Calculations on Fe5Mn3 (I4/mmm) with BLYP yield a magnetization M of 1.79 μB per atom.
Calculations on Fe7Ni (Cmmm) (+3.6% biaxial strain in the (001) plane) with GGA-PBEsol yield a magnetization M of 2.08 μB per atom.
Calculations on RuF2Cl2 (Cmmm) (on the lattice of RuF2Br2) with rVV10 yield a magnetization M of 0.40 μB per atom.
Calculations on B2 TiAu (at 5 GPa) with r²SCAN yield a magnetization M of 0.55 μB per atom.
Calculations on ε-plutonium with GGA-PBEsol (remark: not the ground state) yield a magnetization M of 5.78 μB per atom.
With BLYP, we obtain for Sc2Ti2CdSb (I4mm) a magnetization M of 0.21 μB per atom.
Calculations on Mn2Cr3GaS8 (R-3m) with LDA (remark: not the ground state; doubtful: the run may have ended in a false, metastable or unconverged electronic or spin state) yield a magnetization M of 0.00 μB per atom.
With r²SCAN, we obtain for FeIr3 (Cmcm) a magnetization M of 0.00 μB per atom.
Calculations on gadolinium orthovanadate (I41/amd) (-2.4% uniaxial strain along [001]) with r²SCAN yield a magnetization M of 1.17 μB per atom.
Calculations on Ni9InSn2 (P-6m2) with r²SCAN yield a magnetization M of 0.33 μB per atom.
Calculations on cobalt(II) antimonate (P-31m) with B3PW91 yield a magnetization M of 0.33 μB per atom.
With TASK, we obtain for Mn4PdPt (Amm2) a magnetization M of 2.64 μB per atom.